Task: estimate the r²SCAN result for Si3N4 [P63/m] (β-Si3N4-type structure, in tension along [2-1-10], other stresses relaxed).
Answer: minimum Si–N distance at maximum stress among atoms that are neighbors in the unstrained crystal 1.7 Å and maximum Si–N bond length at peak stress (bonds as defined in the unstrained crystal) 2.05 Å

Task: estimate the ωB97X-D3(BJ) result for gaseous Si(NCO)4⁺ (doublet, cation of: tetrakis(isocyanato)silane).
Answer: shortest distance from the central silicon atom to a ligand nitrogen atom 1.643 Å, max. central atom-ligand distance d(Si-N) 1.734 Å, narrowest N–Si–N angle 88 deg and widest N–Si–N angle 119 deg